formula & system & theory & remark & result \\
\hline
free-standing (001) slab of monoclinic (P21/c) Hf$_{0.5}$Zr$_{0.5}$O$_2$ with 6 cation layers & plane-by-plane Hf/Zr ordering, uncovered surfaces & HSE06 on r²SCAN+rVV10 geometries & not checked against measurements; the k-mesh can miss a band edge & ionisation energy (face with the higher vacuum level) 8.03 eV; ionisation energy (face with the lower vacuum level) 7.93 eV; electron affinity (face with the higher vacuum level) 3.06 eV; electron affinity (face with the lower vacuum level) 2.97 eV; calculated band gap (counting any surface states) 4.96 eV \\
freestanding ZrO$_2$ membrane with (001) faces and 2 cation layers, derived from the tetragonal P42/nmc polymorph & indexing cell: 3.6 × 3.6 × 5.2 Å, adsorbates: none & HSE06 on r²SCAN+rVV10 geometries & this method missed its lab check; the k-mesh can miss a band edge & ionisation energy (from the bulk band edge, mean of both faces) 8.18 eV \\
free-standing (011) slab of monoclinic (P21/c) HfO$_2$ with 8 cation layers & clean slab & HSE06 on r²SCAN+rVV10 geometries & not checked against measurements; the k-mesh can miss a band edge & ionisation energy (mean of both faces) 7.03 eV; electron affinity (mean of both faces) 1.66 eV; calculated band gap (counting any surface states) 5.37 eV \\